We ran DFT-PBEsol on ScZrPSe [R3m] and found that its density of states within about 0.4 eV of the Fermi level is 0.324 states/eV per atom.
We ran OFR2 on a neutral In vacancy (site 2 of 2) in Mg₁₂AuIn₃ [P4/mmm, #123] (32 atoms/cell) and found that its density of states within about 0.4 eV of the Fermi level is 0.421 states/eV per atom.
We ran DFT-PBEsol on Nb₂MoRu₉ [P4/mmm, #123] and found that its density of states within about 0.4 eV of the Fermi level is 1.051 states/eV per atom.
We ran optPBE-vdW on Au substituting for Pd in Ti3Pd [Pm-3n] (1 in 8) and found that its density of states within about 0.4 eV of the Fermi level is 1.369 states/eV per atom.
We ran hybrid DFT (HSE06) on EuAgP [P6₃/mmc, #194] and found that its density of states within about 0.4 eV of the Fermi level is 0.042 states/eV per atom, its spin polarisation near the Fermi level is 91.28 % and its largest spin moment on one atom is 6.957 μB.
When a P dopant on a Te site (5-fold site) in TaCoTe₂ [P2₁/c, #14] (substituted fraction x = 1/16) is calculated with HSE06+D3(BJ) (remark: doubtful: the run may have ended in a false, metastable or unconverged electronic or spin state), the density of states within about 0.4 eV of the Fermi level is 0.355 states/eV per atom.
When a neutral W vacancy in NbWMo₆ [P4/mmm, #123] (32 atoms/cell) is calculated with DFT-PBEsol, the density of states within about 0.4 eV of the Fermi level is 0.630 states/eV per atom.
When a Pt dopant on an Ag site in silver indium selenide (AgInSe₂) [R3̄m, #166] (substituted fraction x = 1/7) is calculated with vdW-DF, the density of states within about 0.4 eV of the Fermi level is 0.281 states/eV per atom.
When PtNiSb4 [P2/m] is calculated with BLYP, the density of states within about 0.4 eV of the Fermi level is 0.367 states/eV per atom.
When ZrSnSe₄ [Pmn2₁, #31] is calculated with optB88-vdW, the density of states within about 0.4 eV of the Fermi level is 0.363 states/eV per atom.
When Ti₆O [P3̄1c, #163] is calculated with DFT-PBEsol, the density of states within about 0.4 eV of the Fermi level is 0.836 states/eV per atom.
When Ti₃MoN₂ [C2/m, #12] is calculated with HSEsol, the density of states within about 0.4 eV of the Fermi level is 0.377 states/eV per atom.
When a neutral Au vacancy (next to 8 Au, 1 Fe and 4 Ni) in FeNiAu2 [P4mm] (32-atom cell) is calculated with DFT-PBEsol, the density of states within about 0.4 eV of the Fermi level is 0.806 states/eV per atom, the spin polarisation near the Fermi level is -58.17 % and the largest spin moment on one atom is 2.881 μB.
We ran TASK on Mg₂La₃Al₇ [R3̄m, #166] and found that its density of states within about 0.4 eV of the Fermi level is 0.356 states/eV per atom.
When Se substituting for Te (site 2 of 5) in Pt4S3Te5 [P3m1] (1 in 20) is calculated with optB88-vdW, the density of states within about 0.4 eV of the Fermi level is 0.358 states/eV per atom.
We ran MS-B86bl on neutral antisite Sc on the Te sublattice (site 2 of 3) in Sc₄SiTe₃ [P2/c, #13] (32 atoms/cell) and found that its density of states within about 0.4 eV of the Fermi level is 0.563 states/eV per atom.